First-principles data

With r²SCAN+rVV10, we obtain for the ligand transfer O* + Hacac → O-H* + acac*, which hands acac to a top Ni atom (originally bonded to 5 O) on bare NiO(100) surface (lateral cell area of 1.38 nm²) a length of the O–Ni bond formed in the reaction, in the product geometry of 2.12 angstrom and a length of the H–O bond formed in the reaction, in the product geometry of 1.00 angstrom.